At the DFT-r2SCAN level, bct Rh4ErB4 shows a reflectance (450 nm) of 52 %, a reflectance (550 nm) of 54 %, a reflectance (633 nm) of 52 % and a reflectance (650 nm) of 52 %.